Within HISS, oxygen vacancy (V_O) close to the interface between amorphous SiO2 and amorphous InGaZnO4 (model 2) (within non-crystalline SiO2, 0.4 Å from interface no. 1) (remark: one site in one model; a metastable level in HSE06; includes a wider rearrangement of the stack; the same calculation in HSE06 missed its lab check) is found to have a transition level above valence band of amorphous InGaZnO4 (+2/+1) of 2.26 eV and a transition level above valence band of amorphous InGaZnO4 (+1/0) of 1.96 eV.

Within LAK ΔSCF on r²SCAN geometries, a Ga atom (neighbours O at 1.81, 1.82 and 1.84 Å; H at 1.69 Å; nearest metal Ga at 2.99 Å; 1.69 Å from the defect) at an O vacancy holding one H (charge +1; as H on metal; the missing O was bonded to 3 Ga; nearest metals Ga at 1.7 Å, Ga at 1.9 Å, Ga at 2.0 Å, Zn at 3.5 Å and Zn at 3.5 Å) in amorphous In-Ga-Zn oxide (In:Ga:Zn = 1:3:2) (remark: not checked against measurements; a learned potential made the glass; without the cell's charged background, about 0.2 eV higher per unit of positive charge) is found to have a core-level Ga 2p binding-energy shift (relative to its element's mean in the defect-free film) of 0.21 eV.

Within RPBE ΔSCF on r²SCAN+rVV10 geometries, an F atom (bonded to C) of intact adsorbed CF on adsorbate-free Ir (111) facet (areal coverage of 0.98 per square nanometer) (remark: its lab check passed, but had no case like this) is found to have a core-level F 1s binding energy (from the Fermi level, calibrated to one measured line) of 685.72 eV.

one Ru atom on free-standing monolayer 1H-MoS2 with a vacancy of one Mo and all its six S neighbours (where it lands) was studied in r²SCAN+rVV10, where its Bader charge of Ru equals -0.28 e, its Hirshfeld moment of Ru equals 2.02 μB, its net spin moment equals 2 μB and its shortest Ru-Mo distance equals 2.84 Å.

Within HSE06 ΔSCF, an O atom (bonded to 2 Si at 1.59 to 1.65 Å with an angle of 163°; 1.6 Å from the defect's centre; 0.3 Å into the amorphous SiO2 from the interface) at a Si dangling bond (backed by two Si and one O) (charge +1; 1.0 Å into the Si from the interface) in a stack of compressively strained SiO2/Si(001) (1.5% biaxial) (remark: atoms' shifts narrowly missed their lab check; one small model of the interface) is found to have a core-level O 1s binding-energy shift (relative to the same atom without the defect) of 0.92 eV.

Within PBE0-D3(BJ), gaseous TiBr4 is found to have a Ti-Br distance (centre to ligand) of 2.311 Å, an intrinsic atomic orbital charge on the central Ti of 1.04 e and a Bader charge on the central Ti of 1.91 e.

Within PBE0-D3(BJ)/SMD//B3LYP-D4, the aqueous-phase F⁻ attack that cleaves the Si–N bond of the SiN_x model cluster Si(NH2)(OH)2-NHSiH3 (associative pathway, 3 additional explicit waters, etchant concentration 1 mol/L) (remark: this method missed its lab check; the change with temperature is unreliable; ωB97M-V's Si-N barriers are far below those from measured etch rates) is found to have a log10 of the Eyring rate per bond in s⁻¹ (80 °C, 1 mol/L of etchant) of 1.3.

HCl-mediated Si–N bond cleavage in the Si(OH)3-NHSiH3 cluster model of SiN_x in water (associative reaction path, 1 M etchant as a preformed complex, 3 added explicit waters) was studied in DLPNO-CCSD(T)/CBS//B3LYP-D4 plus ωB97M-V/SMD solvation (remark: this method missed its lab check), where its Gibbs energy of the reactant complex relative to the separated reactants (25 °C) equals -6.3 kJ/mol, its Gibbs energy of the first transition state relative to the separated reactants (Si-Cl forms, 25 °C) equals 28.3 kJ/mol, its Gibbs energy of the intermediate relative to the separated reactants (adduct, 25 °C) equals 19.1 kJ/mol, its Gibbs energy of the second transition state relative to the separated reactants (Si-N breaks, 25 °C) equals 39.9 kJ/mol and its Gibbs energy of the product complex relative to the separated reactants (25 °C) equals 2.7 kJ/mol.

the gas-phase ion-pair formation e⁻ + SiMe(vinyl) → Si(vinyl)⁺ + CH3⁻ + e⁻ was studied in CCSD(T)//ωB97X-D3(BJ) (remark: not checked against measurements), where its thermochemical threshold energy at 0 K equals 9.90 eV.

The reaction MoO2Cl2 → MoO2Cl* + Cl* at a full inhibitor layer of trimethoxy(phenyl)silane (bound by SiPh(OMe)3 → SiC8H11O2* + CH3O*; 1.1 per nm²), less one molecule per cell, on bare TiN(100) (1.78 nm² cell, gas at 10 Pa) was studied in transition-state theory on rev-vdW-DF2//r²SCAN+rVV10 (remark: not checked against measurements; the product can fall back, so it assumes a further step that takes 1 s; with estimated vibrations), where its log10 of the net rate per site in s⁻¹, ignoring competing reactions (250 °C) equals -2.6, its log10 of the net rate per site in s⁻¹, ignoring competing reactions (400 °C) equals -1.8 and its log10 of the net rate per site in s⁻¹, ignoring competing reactions (550 °C) equals -1.3.

C_Si in beta-N4Si3 (space group P6_3/m, #176) (uncharged defects at 1E20/cm3, mean over crystal directions) was studied in HSE06 (partly with r²SCAN force constants) + T-matrix and Boltzmann transport (remark: the same calculation in r2SCAN missed its lab check; this method makes the pure crystal's conductivity far too high; a defect's relative effect may be much too large), where its reduction of the lattice thermal conductivity at 300 K equals 23 %.

the isolated neutral Ca–Xe diatomic system (lowest electronic state found, positive when Xe carries the partial positive charge) was studied in scalar-relativistic r²SCAN, where its dipole moment (0.25 Å apart) equals 1.12 D, its dipole moment (0.3 Å apart) equals 0.71 D, its dipole moment (0.35 Å apart) equals 1.19 D, its dipole moment (0.4 Å apart) equals -0.45 D, its dipole moment (0.45 Å apart) equals -5.16 D and its dipole moment (0.5 Å apart) equals -5.99 D.